Calculated properties

| Formula | Symmetry | Case | Method | Remark | Result |
|---|---|---|---|---|---|
| cubic gallium(III) arsenide | - | N_i defect, charge 0, spin 1/2, about C2v symmetry, nucleus: As with 4 Ga at 2.43 to 2.46 Å, 3.67 Å from the atom with the most spin, mean of 4 alike | r2SCAN on HSE06 geometries | - | quadrupole coupling eQVzz/h of ⁷⁵As 14.6 MHz; net spin on the atom (in its Voronoi cell) 0.021 electrons |
| low quartz (silicon dioxide) | - | As_Si–Ge_Si center, charge 0, spin 1/2, about C1 symmetry, nucleus: As with 4 O at 1.73 to 1.86 Å, part of the defect and with the most spin | HSE | this charge is never the stable one | quadrupole coupling eQVzz/h of ⁷⁵As -98.0 MHz; field-gradient asymmetry η 0.64; net spin on the atom (in its Voronoi cell) 0.362 electrons; net s spin on the atom (in its PAW sphere) 0.157 electrons; net p spin on the atom (in its PAW sphere) 0.073 electrons; net d spin on the atom (in its PAW sphere) 0.017 electrons |
| diamond cubic silicon | Fd-3m, No. 227 | As_Si–Pt_Si center, charge -1, spin 1, about C3v symmetry, nucleus: As with 3 Si at 2.37 Å and 1 Pt at 2.42 Å, part of the defect, 2.42 Å from the atom with the most spin | r2SCAN on HSE06 geometries | the ground state is unsure; sensitive to the k-mesh | quadrupole coupling eQVzz/h of ⁷⁵As -111 MHz; net spin on the atom (in its Voronoi cell) 0.023 electrons |
| 4H-SiC | P63mc | As on Si's site next to interstitial H, 4H polytype, charge +1, spin 1/2, on the quasi-cubic site of Si, about Cs symmetry, nucleus: As with 3 C at 1.92 Å, part of the defect and with the most spin | r2SCAN on HSE06 geometries | this charge is never the stable one | quadrupole coupling eQVzz/h of ⁷⁵As 9.74 MHz; net spin on the atom (in its Voronoi cell) 0.367 electrons |